| Crystal | Space group | Theory | Remark | Result |
|---|---|---|---|---|
| La₄N₂Se₃ | No. 12 | r²SCAN+rVV10 | - | elastic modulus c46 9.3 GPa |
| YAgMgF₆ | No. 102 | r²SCAN shifted to the HSE06 gap | - | n⊥c (λ = 589 nm) 1.48; c-axis refractive index at 589 nm 1.51 |
| Sc₄Pd₂Pt₃ | No. 12 | r²SCAN | - | 3d-projected local density of states at the Fermi level per eV per scandium atom 0.64; 4d-projected local density of states at the Fermi level per eV per palladium atom 0.18; 5d-projected local density of states at the Fermi level per eV per platinum atom 0.15 |
| GeI₃Cl | No. 31 | r²SCAN+rVV10 | - | V/N 42.3 Å³ per atom |
| Ca₃Ni₂In₅ | No. 127 | r²SCAN | - | interband part of Im ε(ω) at a photon energy of 3 eV 9.8; interband part of Im ε(ω) at a photon energy of 5 eV 5.1 |
| Rb₃DyTa₂O₈ | No. 164 | r²SCAN | 4f levels left out | energy above the convex hull 21 meV per atom; mass density 5.75 g/cm^3; formation energy with SOC -2.895 eV/atom |
| Ba₃NiGe₂O₈ | No. 164 | HSE06 | - | calculated Eg 5.18 eV |
| KPaVO₄ | No. 74 | r²SCAN+U shifted to the HSE06 gap | - | calculated onset energy in excess of the band gap Eg 0.06 eV; E_onset (direct absorption, α = 10/μm) 2.85 eV; direct-transition absorption coefficient α(589 nm) 0.00 per μm; ideal solar cell efficiency η (thickness L = 0.5 μm, direct absorption) 8.3 % |
| Cu₂Br₁₃ | No. 2 | r²SCAN+rVV10 | - | intralayer electron effective mass 6.4 mₑ; electron DOS mass mde 7.9 mₑ; effective density of states in the conduction band at 300 K 5.6e+20 per cm³; energy difference from the first conduction band to the next with the same spin 0.94 eV; mh* 4.5 mₑ; in-plane hole effective mass 3.3 mₑ |
| Mg₂Pd₈As | No. 71 | r²SCAN | - | number of electrons in occupied 4d states per Pd atom 9.4; normalized first moment of the occupied Pd 4d projected density of states about EF -2.66 eV; number of electrons in occupied 4s states per As atom 1.6; normalized first moment of the occupied As 4s projected density of states about EF -12.10 eV; number of electrons in occupied 4p states per As atom 3.3; normalized first moment of the occupied As 4p projected density of states about EF -4.88 eV |
| Sc₂Ni₄Ga₃ | No. 64 | r²SCAN | - | minimum nickel–gallium bond distance d_min 2.37 angstrom; minimum scandium–nickel bond distance d_min 2.71 angstrom |
| Ca₂Cu₃O₄Br₂ | No. 139 | r²SCAN | - | m* of holes parallel to the (001) plane 0.85 mₑ |
| BaAg₂Ge₂ | No. 139 | r²SCAN | - | σ_abs/V for a small spherical nanoparticle in water at λ = 400–700 nm 19 μm²/μm³; σ_abs/V for a small spherical nanoparticle in water at λ = 700–1350 nm 11 μm²/μm³ |
| BaTiIrO₆ | No. 149 | r²SCAN | - | minimum iridium–oxygen bond distance d_min 1.93 angstrom; minimum titanium–oxygen bond distance d_min 1.96 angstrom; minimum barium–oxygen bond distance d_min 2.68 angstrom |
| Rh6IrZn | P4/mmm | r²SCAN | metallic, and in good metals electrons carry most of the heat | Pugh ratio (K/G) 1.92; longitudinal elastic wave velocity (vl) 5.82 km/s; sound velocity vT (shear mode) 3.23 km/s; average elastic wave velocity vm 3.60 km/s; T_Debye 447 K; lower limit of lattice thermal conductivity 1.2 W m-1 K-1 |
| CuTi₂S₄ | No. 12 | r²SCAN | - | magnetization M 0.00 Bohr magnetons per atom |
| Ba₄FeRuO₈ | No. 65 | r²SCAN+U | - | spacing between the uppermost valence band and the next one of like spin 0.00 eV |
| Ba₃In₂OsO₉ | No. 71 | r²SCAN | - | V/N 14.4 Å³ per atom |
| Ca₂Ni₂Zn | No. 71 | r²SCAN | - | intensity reflection coefficient at 450 nm 54 %; intensity reflection coefficient at 550 nm 52 %; intensity reflection coefficient at 633 nm 53 %; intensity reflection coefficient at 650 nm 54 % |
| ThZrF₈ | No. 14 | r²SCAN | - | electron DOS mass mde 15 mₑ; effective density of states in the conduction band at 300 K 1.4e+21 per cm³; energy offset of the second conduction band from the first 0.00 eV; mh* 13 mₑ; DOS effective mass m*_DOS (holes) 11 mₑ; valence-band effective DOS at 300 K 9.2e+20 per cm³ |
| Ni8Pt2Sb | C2/m | r²SCAN | - | number of electrons in occupied 3d states per Ni atom 8.8; normalized first moment of the occupied Ni 3d projected density of states about EF -2.00 eV; number of electrons in occupied 5d states per Pt atom 9.0; normalized first moment of the occupied Pt 5d projected density of states about EF -3.91 eV; number of electrons in occupied 5s states per Sb atom 1.6; normalized first moment of the occupied Sb 5s projected density of states about EF -11.14 eV |
| Nb₄Ga₂C | No. 227 | r²SCAN | - | bulk modulus 205 GPa |
| Mg5Au2Ga | Pbam | r²SCAN | - | average Bader volume per Mg atom 6.6 Å³; average Bader volume per Au atom 39.8 Å³; average Bader volume per Ga atom 35.6 Å³ |
| CoO2 | C2/m | r²SCAN+U+rVV10 | - | average Bader volume per Co atom 6.7 Å³; average Bader volume per O atom 11.4 Å³ |
| Ag3Hf3S8 | R-3m | r²SCAN | - | σ_abs/V for a small spherical nanoparticle in water at λ = 400–700 nm 7.3 μm²/μm³; σ_abs/V for a small spherical nanoparticle in water at λ = 700–1350 nm 3.2 μm²/μm³ |
| Ca₂YZn₃ | No. 123 | r²SCAN | - | V/N 23.7 Å³ per atom |
| C₆H₁₂CaN₄O₉S₂ | No. 2 | r²SCAN+rVV10 | - | number of electrons in occupied 1s states per H atom 0.5; hydrogen 1s band centre (filled states only, valence band top at zero) -6.60 eV; number of electrons in occupied 3p states per S atom 1.5; sulfur 3p band centre (filled states only, valence band top at zero) -6.89 eV |
| KZnAuTe2 | Cmme | r²SCAN+rVV10 | - | energy above the convex hull 66 meV per atom; cohesive energy Ec 2.87 eV/atom; mass density 5.89 g/cm^3; formation energy with SOC -0.569 eV/atom |
| wurtz-stannite AgCd₂GaSe₄ | - | r²SCAN+rVV10 | - | elastic modulus c44 12.8 GPa; elastic modulus c55 13.4 GPa; elastic modulus c66 14.4 GPa |
| ZrTiMoPd | No. 216 | r²SCAN | metallic, and in good metals electrons carry most of the heat | κe (Wiedemann–Franz, 300 K) 59 W m-1 K-1; Pugh ratio (K/G) 2.46; longitudinal elastic wave velocity (vl) 5.57 km/s; sound velocity vT (shear mode) 2.86 km/s; average elastic wave velocity vm 3.20 km/s; T_Debye 372 K; lower limit of lattice thermal conductivity 0.96 W m-1 K-1 |
| Mg4HfIn7 | P-3m1 | r²SCAN | - | V/N 23.3 Å³ per atom |
| Ti4VFe3 | P4/mmm | r²SCAN | - | number of electrons in occupied 3d states per Ti atom 2.9; normalized first moment of the occupied Ti 3d projected density of states about EF -2.18 eV; number of electrons in occupied 3d states per V atom 3.9; normalized first moment of the occupied V 3d projected density of states about EF -1.64 eV; number of electrons in occupied 3d states per Fe atom 7.0; normalized first moment of the occupied Fe 3d projected density of states about EF -2.00 eV |